Compound	Space group	System	Theory	Remark	Result
strontium silver zinc phosphide (Sr3Ag2Zn2P4)	P-3m1	P-site Se (4-fold site), substituted fraction x = 1/16	vdW-DF2	-	density of states within about 0.4 eV of the Fermi level 0.108 states/eV per atom
La-Ag-Cu compound La2Ag3Cu2	C2/m	Ag-site Au (11-fold site), substituted fraction x = 1/12	DFT-r2SCAN	-	substitution energy -0.87 eV
Fe-Cu-Pt-Pd compound FeCu2Pt2Pd4	Imm2	-	EAM (force field)	-	shear modulus (Hill average) 59.57 GPa; Young's modulus (Hill average) 162.2 GPa; highest zone-centre vibration of the computed cell 222.3 cm⁻¹; energy of mixing from FePt4Pd4 and FeCu4Pd4 in the I4/mmm structure -20.60 meV/atom; Poisson's ratio (Hill average) 0.361; longitudinal speed of sound in a polycrystal 4.495 km/s
Ba3IrO7	P4/mbm	(100) surface, 11.6 Å film	DFT (LDA)	doubtful: it includes the strain energy of another functional's geometry	surface energy 0.66 J/m2
scandium zinc chromium oxide (ScZnCrO4)	Imma	neutral missing Sc atom, calculated in a cell of 28 atoms	SOGGA	doubtful	net spin moment of the cell 0.022 μB; largest spin moment on one atom 2.078 μB
Zn5SSe3Te	R3m	S-site As, substituted fraction x = 1/4	DFT-PBEsol	-	substitution energy 1.76 eV
Rb2ScAgF6	I4/mmm	O substituting for F, 1 in 18	SevenNet-l3i5 (machine-learned potential)	-	substitution energy 3.29 eV
Sc6As2SeS	Pm	-	DFT-HSE06	doubtful: it includes the strain energy of another functional's geometry	energy of mixing from Sc3AsSe and Sc3AsS in the P21/m structure 4.491 meV/atom